Simulation summary

| Crystal | Space group | Theory | Bulk modulus [GPa] |
|---|---|---|---|
| ZnSr2SbP | Cmc2_1, orthorhombic | r²SCAN | 41 |
| In6Se7 | P2_1/m, monoclinic | GGA-PBEsol | 40 |
| Y4Sb3Te | Pmmm, orthorhombic | r2SCAN+rVV10 | 67 |
| Bi10Ba8O27 | R-3, rhombohedral | r²SCAN | 102 |
| AlIn3Sb4 | P-43m, cubic | r2SCAN+rVV10 | 49 |
| Ho2Fe17C3 | R-3m | r²SCAN | 155 |
| V4CoNiO12 | C2, monoclinic | r2SCAN+U | 67 |
| YZr3Ir2 | Pmc21 | r²SCAN | 123 |